compound; symmetry; system; theory; remark; result
ZnPd2Ti; P4/mmm, #123; (001)-plane biaxial strain: +3%; GGA-PBEsol; -; volume per atom 15 Å³ per atom
6H-germanium carbide; P6_3mc, #186; initial symmetry P63mc, configuration 1; LDA (VWN); doubtful: it includes the strain energy of another functional's geometry; energy relative to the P3m1 phase -0.87 meV per atom
TiTa2Al9; Fmmm; +1.5% biaxial strain in the (001) plane, other dimensions held; GGA-PBEsol; -; "DOS within ~0.4 eV of E_F 0.271 states/eV per atom; E_strain 7.251 meV per atom; average in-plane stress (tensile positive) 4.798 GPa"
Y2PF3; Cmmm, #65; -; GGA-PBEsol; -; "isotropic shear modulus μ (Hill approximation) 24.50 GPa; Hill Young's modulus E_H 65.49 GPa; polycrystalline Poisson's ratio ν (Hill average) 0.337; polycrystalline P-wave velocity 5.617 km s⁻¹; transverse sound velocity v_t of the polycrystalline aggregate 2.788 km s⁻¹"
ordered AgLiTa1.5Nb0.5O6; R3, #146; -; GGA-PBE; -; calculated smallest direct gap 2.118 eV
δ-molybdenum mononitride; P6_3mc, #186; -; revPBE; -; DOS within ~0.4 eV of E_F 0.400 states/eV per atom
In3YN4; Cmmm, #65; -; GGA-PBE; -; "mass per unit volume 7.537 g/cc; nearest-neighbor distance averaged over all atoms 2.351 Å; cell parameter a 6.704 Å; b-axis length 9.460 Å; c 3.400 Å; mean In-site bond distance (CN = 6) 2.374 Å"
BiSbSeTe2; Cm, #8; (001)-plane biaxial strain: -3%; PBE+D3(BJ); -; "E_strain 11.16 meV per atom; average in-plane stress (tensile positive) -1.968 GPa"
AlB5As6; P-62m, #189; -; GFN1-xTB (tight binding); doubtful: the gap is so narrow that the bands may be inverted; effective mass of electrons 0.45 m_0
NiPdSi2; P2_1, #4; (010)-plane biaxial strain: +0.5%; GGA-PBE; -; "cell parameter a 4.554 Å; b-axis length 4.877 Å; c 4.724 Å; mass per unit volume 7.010 g/cc; nearest-neighbor distance averaged over all atoms 2.426 Å; minimum distance from Pd to its nearest neighbors 2.440 Å"
TaNb2N3; P-6m2; +1.5% biaxial strain in the (0001) plane; r²SCAN; -; "cell parameter a 2.993 Å; c 8.602 Å; mass per unit volume 10.17 g/cc; nearest-neighbor distance averaged over all atoms 2.242 Å; minimum distance from N to its nearest neighbors 2.239 Å; longest N bond length in the first coordination shell 2.253 Å"
AlCoAg2; P3m1, #156; P = 2.5 GPa; LDA (VWN); -; "DOS within ~0.2 eV of E_F 0.694 states/eV per atom; mean Fermi velocity ⟨v_F⟩ 3.704 10⁵ m/s; spin polarisation in the vicinity of the Fermi level -39.68 %; max. atomic spin moment m_s 1.107 μ_B"